Computed values

HSE predicts that a neutral Mg vacancy (3-fold site) in RbMg4Sb3 (R-3m) (32-atom cell) has a calculated largest energy gap near the Fermi level of 0.722 eV and a calculated E_gap (HOMO-LUMO) of 0.000 eV. PBEsol+DMFT predicts that MnNiSn (#194) has a largest screened d-shell local moment in the paramagnetic phase of 3.410 Bohr magnetons and an instantaneous d-shell moment (maximum over sites) of 3.577 Bohr magnetons. r2SCAN+SOC predicts that the (110) face of Se₄Zr₅ (#87) (7.3 Å thin film) (remark: doubtful: it includes the strain energy of another functional's geometry) has a specific surface energy of 0.5 J m-2. SevenNet-0 (machine-learned potential) predicts that Au₅Cu₃Ni (#42) has a G_VRH of 18.13 GPa, a Hill-averaged Young's modulus of 52.24 GPa, a highest Γ-point phonon frequency of the simulation cell of 159.3 1/cm, a ΔE_mix vs. I4/mmm Au₅Cu₄ and I4/mmm Au₅Ni₄ of 7.738 meV per atom, a VRH Poisson's ratio of 0.441 and a polycrystalline P-wave velocity of 3.395 km/s. GGA-PBEsol predicts that the (100) face of Ag₃GaPd₄ (#139) (10.4 Å thin film) has a specific surface energy of 1.4 J m-2. r2SCAN+D3(BJ) predicts that Ca2Cu4Zn3Al (P-4m2) has a DOS near EF (about ±0.4 eV) of 0.411 states/eV per atom. GGA-PBEsol gives Ir₄V₃W (#44) a cell volume per atom of 14 Å^3/atom. PBEsol+DMFT gives Ba₄O₁₂Ru₃Ta (#166) a largest screened d-shell local moment in the paramagnetic phase of 0.861 Bohr magnetons and an instantaneous d-shell moment (maximum over sites) of 1.608 Bohr magnetons. optPBE-vdW predicts that AlGaNi₈Sb₂Zr₄ (#12) (remark: doubtful: it includes the strain energy of another functional's geometry) has a ΔE_mix vs. P3̄m1 Zr₂Ni₄GaSb and P3̄m1 Zr₂Ni₄AlSb of -0.311 meV per atom. GGA-PBEsol gives the (101̄1) face of C₃Hf₄ (#166) (11.3 Å thin film) a specific surface energy of 3.5 J m-2. HSE gives the Ca_Mo defect in cubic BaMoO₃ (1/8 substitution) a DOS near EF (about ±0.4 eV) of 0.276 states/eV per atom. SCAN predicts that the (100) face of Br₂HK (#140) (3.6 Å thin film) has a calculated energy gap of 5.4 eV.